Simulation summary

BEEF-vdW gives krypton (Kr) in Fm-3m (at 4 GPa) a calculated band gap Eg of 7.83 eV. As measured, Kr (solid, Fm-3m) at ambient pressure has a band gap of 11.7 eV (20 K, optical absorption).
HSE06 hybrid DFT predicts that Ba4Bi2S in I4/mmm (at 3 GPa) has a calculated band gap Eg of 1.02 eV.
PBEsol+D3(BJ) predicts that C18H24N2O4 in P-1 has a calculated band gap Eg of 1.06 eV.
r2SCAN meta-GGA predicts that Sr2CuCrO3S in Pmmn (parallel magnetic moments) has a calculated band gap Eg of 1.16 eV.
GW (G0W0 from PBEsol) predicts that the strontium calcium lead telluride SrCaPb2Te4 in Cmmm has a calculated band gap Eg of 1.40 eV.
GW (G0W0 from r2SCAN) predicts that MgSbTe2I in C2/m has a calculated band gap Eg of 2.01 eV.
DFT (PBEsol) predicts that Nb3ZnIn2 intermetallic in P4/mmm (at 9 GPa) has a calculated band gap Eg of 0.00 eV.
LAK gives W6NiGa intermetallic in Pm-3 (+1.2% (110) biaxial strain) a calculated band gap Eg of 0.00 eV.
HSE06 hybrid DFT predicts that chromium diarsenide (CrAs2) in Pnn2 (at 7.5 GPa) has a calculated band gap Eg of 0.00 eV.
HSE06 hybrid DFT gives Ba2SrZr2SnO9 in P-3m1 a calculated band gap Eg of 5.53 eV.
HSEsol gives L21 NbCo2Al (at 8 GPa) a calculated band gap Eg of 0.00 eV.
HSE06 hybrid DFT gives BeNaAgSiSe4 in I-4 (I-4 ordered phase, 100% dissimilar pairs) a calculated band gap Eg of 2.69 eV.